DFT results

At the r2SCAN level, Ti2Pd3Au3 in R32, #155 shows an unscreened Drude plasma frequency ħω_p of 3.76 eV, a lowest plasmon frequency of 10.03 eV, a solar absorptance αs (opaque) of 47 %, a visible transmittance T_vis at a film thickness of 10 nm of 23 %, a spectral width of the hyperbolic regime of 0.00 eV and an interband ε2 averaged over 800–2500 nm of 16.
At the r2SCAN level, CrPdAu2 in Fm-3m shows a largest local spin moment inside an integration sphere of 3.73 Bohr magnetons.
At the r2SCAN level, Y4NiSe3 in Cmmm, #65 shows an Y 4d orbital occupancy per atom of 2.1, a band center ε_4d − EF of occupied Y states of -2.88 eV, a Ni 3d orbital occupancy per atom of 8.9, a band center ε_3d − EF of occupied Ni states of -2.00 eV, a Se 4p orbital occupancy per atom of 4.7 and a band center ε_4p − EF of occupied Se states of -4.63 eV.
At the r2SCAN level, BaAg2AuZn in Imm2 shows a Ba 5p orbital occupancy per atom of 6.0, a band center ε_5p − EF of occupied Ba states of -13.95 eV, an Ag 4d orbital occupancy per atom of 9.9, a band center ε_4d − EF of occupied Ag states of -4.91 eV, an Au 5d orbital occupancy per atom of 9.8 and a band center ε_5d − EF of occupied Au states of -4.61 eV.
At the r2SCAN level, La2AgZn2 in C2/m, #12 shows a La 5d PDOS at EF (states/eV/La atom) of 1.04, a La 4f PDOS at EF (states/eV/La atom) of 0.12, an Ag 4d PDOS at EF (states/eV/Ag atom) of 0.048 and a Zn 3d PDOS at EF (states/eV/Zn atom) of 0.010.
At the r2SCAN+rVV10 level, C15H14F2N2O in P2_12_12, #18 shows an E_hull of 231 meV per atom, a cohesive energy of 5.02 eV per atom and a ρ of 1.45 g/cm³.
At the r2SCAN level, TaMnPt2 in P4/mmm, #123 shows a ΔHf of -0.62 eV per atom.
At the HSE06 level, Tl2Ba2O5 in Pnma, #62 shows a theoretical direct gap Eg^dir of 1.24 eV, a theoretical band-gap energy (incl. SOC) of 1.25 eV and a theoretical minimum vertical band gap in the presence of SOC of 1.25 eV.